| formula | symmetry | system | theory | plasma energy of the free electrons [eV] |
|---|---|---|---|---|
| FeB-type TiSi | Pnma | wavelength: 633, thickness: 10 | r2SCAN, from the optical spectrum | 2.52 |